{"compound": "one Ni atom on free-standing monolayer h-BN with a single B vacancy whose 3 rim atoms are replaced by O", "system": "at the transition state for passing through", "method": "r2SCAN+rVV10", "remark": "an electronic state is unsure", "energy cost of deforming the sheet [eV]": 2.17}
{"compound": "gaseous Ru(O)H", "system": "name: hydridooxoruthenium", "method": "B2GP-PLYP-D3(BJ)//ωB97X-D3(BJ)", "remark": "not checked against measurements; a ground state's spin is unsure", "AIE [eV]": 9.01}
{"compound": "[Ru(C2HO4)(H2O)5]2+ (solvent: water)", "system": "octahedral, doublet, ligand bound by 1 carboxyl O, protonated at carboxyl O; ligand, in any protonation state: oxalate", "method": "ωB97M-V/SMD//B3LYP-D4 with no outer waters", "E(HOMO) [eV]": -10.323, "ε_LUMO (orbital may be diffuse) [eV]": -1.628, "Gibbs energy of solvation in a continuum solvent [kJ/mol]": -1034.9, "dipole moment (origin at the center of mass) [D]": 20.70}
{"compound": "P21/c Hf0.75Zr0.25O2 with 12.5% of the cations replaced by Al, charge-balanced by O vacancies at 3.12% site concentration", "system": "σ = 0, single SQS configuration, Hf21Zr7Al4O62", "method": "HSE06", "remark": "not checked against measurements", "theoretical electronic band gap (counting any defect levels) [eV]": 5.57}